Simulation summary

Mo interstitial in a-TiB2, relaxed from the largest voids, mean over sites
functional: PBEsol on r²SCAN geometries
remark: not checked against measurements; a learned potential made the glass; the glass settled further at some sites
heat of solution relative to bulk Mo: -0.91 eV

amorphous indium gallium zinc oxide with an atomic ratio of In:Ga:Zn = 2:1:1, Ga atom (bonded to 6 O; 2.52 Å from the defect) at interstitial H (charge +1; as a hydroxyl; nearest metals Ga at 2.3 Å, In at 2.4 Å, Ga at 2.5 Å, Ga at 2.8 Å and In at 3.0 Å)
functional: HSE06 on r²SCAN geometries
remark: such values missed their lab check; a learned potential made the glass
⁷¹Ga quadrupole coupling constant (C_Q): 12.6 MHz

clean Au(111) single-crystal surface, ordered monolayer of the thiol C10H5F17S (R-SH → RS* + ½ H2, R = 1H,1H,2H,2H-perfluorodecyl)
functional: BEEF-vdW on rev-vdW-DF2 geometries
remark: this kind of calculation missed its lab check; without the metal adatoms that real thiolates bind; without the herringbone reconstruction
most stable coverage by energy per molecule (among 2.29, 2.75 and 3.43): 3.43 molecules/nm²

gas-phase ligand-exchange reaction MoCl5 + SiH3N(CH3)2 → Mo(N(CH3)2)Cl4 + SiH3Cl
functional: ωB97M-V//ωB97X-D3(BJ)
κ_Eck at 100 °C for the highest-lying TS: 1
κ_Eck at 200 °C for the highest-lying TS: 1
κ_Eck at 300 °C for the highest-lying TS: 1
κ_Eck at 400 °C for the highest-lying TS: 1

single gas-phase pair of neutral Cl and Mn atoms, lowest electronic state found
functional: scalar-relativistic r²SCAN
energy gap between the two lowest electronic configurations found at 0.4 Å: 0.97 eV
energy gap between the two lowest electronic configurations found at 0.7 Å: 0.57 eV
energy gap between the two lowest electronic configurations found at 1 Å: 0.40 eV
energy gap between the two lowest electronic configurations found at 1.1 Å: 0.44 eV
energy gap between the two lowest electronic configurations found at 1.2 Å: 0.55 eV
energy gap between the two lowest electronic configurations found at 1.3 Å: 0.95 eV

amorphous Ga2O3, Ga atom (neighbours O at 1.90, 1.93, 1.94, 1.94, 2.05 and 2.16 Å; nearest metal Ga at 2.99 Å; 4.32 Å from the defect) at an O vacancy (charge +1; the missing O was bonded to 3 Ga; nearest metals Ga at 1.9 Å, Ga at 2.3 Å, Ga at 2.9 Å, Ga at 3.2 Å and Ga at 3.5 Å)
functional: HSE06 on r²SCAN geometries
remark: a learned potential made the glass; this form is never the stable one in HSE06
l = 0 component of the spin population in the atom's PAW augmentation sphere: 0.001 electrons
p contribution to the atom's net spin in its projector augmented-wave (PAW) sphere: 0.000 electrons
d-orbital spin population in the atom's PAW sphere: 0.001 electrons

(-111) face of β-ZrF4, reaction Zr(py)2* + 4 F* → Zr vacancy + ZrF4(py)2(g) (py = pyridine) at a top Zr atom (originally bonded to 6 F), 1.80 nm² cell
functional: r²SCAN+rVV10
remark: not checked against measurements; a state may be metastable
energy required for desorption of the etch product: 3.00 eV

CoSi2 (Fm-3m), free-standing (100) slab, 0.71 nm thick,, 5 atomic layers, both faces Si-terminated, with 7.1 N atoms/nm² adsorbed in an ordered layer on the top face
functional: PBEsol on rescaled r²SCAN geometries
remark: not checked against measurements
[E(slab + n N) − E(slab) − (n/2) E(N2)]/n without ZPE: -0.94 eV